Computed values

Rb4NaLu3Ta2O12 in P21212 (gap: HSE06, wavelength: 589, thickness: 500) was studied in r2SCAN with independent particles and HSE06's gap, at long wavelengths, where its static refractive index in the independent-particle approximation equals 1.81 and its long-wavelength birefringence in the independent-particle approximation equals 0.069. LiCaBr3Cl2 in Pnma (gap: HSE06, wavelength: 589, thickness: 500) was studied in r2SCAN with independent particles and HSE06's gap, at long wavelengths, where its static refractive index in the independent-particle approximation equals 2.11 and its long-wavelength birefringence in the independent-particle approximation equals 1.091. spinel Lu2CdS4 (gap: HSE06, wavelength: 400, thickness: 500) was studied in r2SCAN+rVV10 with independent particles and HSE06's gap, at long wavelengths, where its static refractive index in the independent-particle approximation equals 2.37 and its long-wavelength birefringence in the independent-particle approximation equals 0.000. Within r2SCAN with independent particles and HSE06's gap, at long wavelengths, LiBO2 in R-3m (gap: HSE06, wavelength: 589, thickness: 500) is found to have a static refractive index in the independent-particle approximation of 1.58 and a long-wavelength birefringence in the independent-particle approximation of 0.260. K2Ti2O5 in C2/m (gap: HSE06, wavelength: 589, thickness: 500) was studied in r2SCAN with independent particles and HSE06's gap, at long wavelengths, where its static refractive index in the independent-particle approximation equals 1.83 and its long-wavelength birefringence in the independent-particle approximation equals 0.132. Within r2SCAN+U with independent particles and HSE06's gap, at long wavelengths, YMoO3 in Pnma (gap: HSE06, wavelength: 633, thickness: 200) is found to have a static refractive index in the independent-particle approximation of 2.26 and a long-wavelength birefringence in the independent-particle approximation of 0.084. Within r2SCAN with independent particles and HSE06's gap, at long wavelengths, CaLa2ZnTi2O9 in P21/c (gap: HSE06, wavelength: 589, thickness: 500) is found to have a static refractive index in the independent-particle approximation of 2.16 and a long-wavelength birefringence in the independent-particle approximation of 0.012. Rb3ReO5 in P-1 (gap: HSE06, wavelength: 589, thickness: 500) was studied in r2SCAN with independent particles and HSE06's gap, at long wavelengths, where its static refractive index in the independent-particle approximation equals 1.75 and its long-wavelength birefringence in the independent-particle approximation equals 0.078. BiNbO4 in C2/c (gap: HSE06, wavelength: 450, thickness: 500) was studied in r2SCAN with independent particles and HSE06's gap, at long wavelengths, where its static refractive index in the independent-particle approximation equals 2.41 and its long-wavelength birefringence in the independent-particle approximation equals 0.152. Within r2SCAN with independent particles and HSE06's gap, at long wavelengths, LiAgTiO3 in C2/m (gap: HSE06, wavelength: 589, thickness: 500) is found to have a static refractive index in the independent-particle approximation of 2.34 and a long-wavelength birefringence in the independent-particle approximation of 0.064. Within r2SCAN with independent particles and HSE06's gap, at long wavelengths, Al5Nb3O12 in P-3c1 (gap: HSE06, wavelength: 589, thickness: 500) is found to have a static refractive index in the independent-particle approximation of 2.38 and a long-wavelength birefringence in the independent-particle approximation of 0.597. RbErMgBr6 in P312 (gap: HSE06, wavelength: 589, thickness: 500) was studied in r2SCAN+rVV10 with independent particles and HSE06's gap, at long wavelengths, where its static refractive index in the independent-particle approximation equals 1.71 and its long-wavelength birefringence in the independent-particle approximation equals 0.009. BaWO3F2 in P21 (gap: HSE06, wavelength: 355, thickness: 500) was studied in r2SCAN with independent particles and HSE06's gap, at long wavelengths, where its static refractive index in the independent-particle approximation equals 1.79 and its long-wavelength birefringence in the independent-particle approximation equals 0.119. PbFCl-type CaBrF in P4/nmm (gap: HSE06, wavelength: 589, thickness: 500) was studied in r2SCAN with independent particles and HSE06's gap, at long wavelengths, where its static refractive index in the independent-particle approximation equals 1.76 and its long-wavelength birefringence in the independent-particle approximation equals 0.060. GeSi2O6 in C2 (gap: G0W0, wavelength: 589, thickness: 500) was studied in r2SCAN with independent particles and G0W0's gap, at long wavelengths, where its static refractive index in the independent-particle approximation equals 1.52 and its long-wavelength birefringence in the independent-particle approximation equals 0.008. B-V2O5 in C2/c (gap: HSE06, wavelength: 248, thickness: 500) was studied in r2SCAN+U with independent particles and HSE06's gap, at long wavelengths, where its static refractive index in the independent-particle approximation equals 2.72 and its long-wavelength birefringence in the independent-particle approximation equals 0.443. Measurements on V2O5 (Pmmn) find a refractive index of 2.42. Li2FeRhO4 in Imma (gap: HSE06, wavelength: 193, thickness: 500) was studied in r2SCAN+U with independent particles and HSE06's gap, at long wavelengths, where its static refractive index in the independent-particle approximation equals 2.28 and its long-wavelength birefringence in the independent-particle approximation equals 0.056. Within r2SCAN with independent particles and G0W0's gap, at long wavelengths, Ta2O3Br3 in Pmmm (gap: G0W0, wavelength: 589, thickness: 500) is found to have a static refractive index in the independent-particle approximation of 1.96 and a long-wavelength birefringence in the independent-particle approximation of 0.172. NbBO4 in I41/amd (gap: HSE06, wavelength: 400, thickness: 500) was studied in r2SCAN with independent particles and HSE06's gap, at long wavelengths, where its static refractive index in the independent-particle approximation equals 2.23 and its long-wavelength birefringence in the independent-particle approximation equals 0.075. Within r2SCAN+rVV10 with independent particles and HSE06's gap, at long wavelengths, (B3P4H16)(BF4) in Cm (gap: HSE06, wavelength: 589, thickness: 500) is found to have a static refractive index in the independent-particle approximation of 1.67 and a long-wavelength birefringence in the independent-particle approximation of 0.119. Within r2SCAN with independent particles and r2SCAN's gap, at long wavelengths, LiCaLuMg13Se15S in R3m (gap: own, wavelength: 850, thickness: 500) is found to have a static refractive index in the independent-particle approximation of 2.45 and a long-wavelength birefringence in the independent-particle approximation of 0.028. Ge5As4P25 in P-1 (gap: HSE06, wavelength: 589, thickness: 500) was studied in r2SCAN+rVV10 with independent particles and HSE06's gap, at long wavelengths, where its static refractive index in the independent-particle approximation equals 3.33 and its long-wavelength birefringence in the independent-particle approximation equals 0.452. MgGa(CN2)2(OH) in P1 (gap: HSE06, wavelength: 589, thickness: 500) was studied in r2SCAN with independent particles and HSE06's gap, at long wavelengths, where its static refractive index in the independent-particle approximation equals 1.90 and its long-wavelength birefringence in the independent-particle approximation equals 0.598. Cr2O4F in C2/c (gap: HSE06, wavelength: 193, thickness: 500) was studied in r2SCAN with independent particles and HSE06's gap, at long wavelengths, where its static refractive index in the independent-particle approximation equals 2.24 and its long-wavelength birefringence in the independent-particle approximation equals 0.208. NaScTi15O32 in Pmm2 (gap: HSE06, wavelength: 589, thickness: 500) was studied in r2SCAN with independent particles and HSE06's gap, at long wavelengths, where its static refractive index in the independent-particle approximation equals 1.97 and its long-wavelength birefringence in the independent-particle approximation equals 0.367. Within r2SCAN with independent particles and HSE06's gap, at long wavelengths, pyrochlore Cd2Nb2O7 (gap: HSE06, wavelength: 589, thickness: 500) is found to have a static refractive index in the independent-particle approximation of 2.27 and a long-wavelength birefringence in the independent-particle approximation of 0.000. Cu2SnSiS4 in P3121 (gap: HSE06, wavelength: 589, thickness: 500) was studied in r2SCAN with independent particles and HSE06's gap, at long wavelengths, where its static refractive index in the independent-particle approximation equals 2.72 and its long-wavelength birefringence in the independent-particle approximation equals 0.079. Within r2SCAN+U with independent particles and r2SCAN+U's gap, at long wavelengths, BiCrMoO6 in Pna21 (gap: own, wavelength: 589, thickness: 500) is found to have a static refractive index in the independent-particle approximation of 2.77 and a long-wavelength birefringence in the independent-particle approximation of 0.236. Mg6NbO8 in Cmme (gap: G0W0, wavelength: 589, thickness: 500) was studied in r2SCAN with independent particles and G0W0's gap, at long wavelengths, where its static refractive index in the independent-particle approximation equals 1.87 and its long-wavelength birefringence in the independent-particle approximation equals 0.259. TiSi39C40 in Pm (gap: HSE06, wavelength: 589, thickness: 500) was studied in r2SCAN with independent particles and HSE06's gap, at long wavelengths, where its static refractive index in the independent-particle approximation equals 2.55 and its long-wavelength birefringence in the independent-particle approximation equals 0.041. Zn2TaN3 in Imm2 (gap: HSE06, wavelength: 589, thickness: 500) was studied in r2SCAN with independent particles and HSE06's gap, at long wavelengths, where its static refractive index in the independent-particle approximation equals 2.47 and its long-wavelength birefringence in the independent-particle approximation equals 0.119. ThSiO4 in I41/a (gap: HSE06, wavelength: 589, thickness: 500) was studied in r2SCAN with independent particles and HSE06's gap, at long wavelengths, where its static refractive index in the independent-particle approximation equals 1.88 and its long-wavelength birefringence in the independent-particle approximation equals 0.016. When ThSiO4 (tetragonal, I41/amd) is measured, the refractive index is 1.8 (single value listed).